First-principles data

barium indium tin nitride Ba2In2SnN4 in P21/m
functional: DFT-r2SCAN
volume per atom: 22 Å³ per atom